First-principles data

1. IrSrO4 (C2/c): EV93 density of states within about 0.4 eV of the Fermi level 0.739 states/eV per atom